cubic ordered Zn$_{0.25}$Cd$_{0.75}$O (Pm-3m, #221)
functional: MACE-MPA-0 (machine-learned potential)
remark: doubtful: the cell and its end members may not have kept one structure
energy of mixing from CdO and ZnO in the Fm-3m structure: 66.48 meV/atom